1. hexagonal La2O3 in P-3m1, no. 164, O_i defect, +1 charge state, S = 1/2, near-Ci symmetry: HSE06 hybrid DFT (remark: this charge is never the stable one) net spin magnetization summed over all La sites 0.01 electrons, net spin magnetization summed over all O sites 0.99 electrons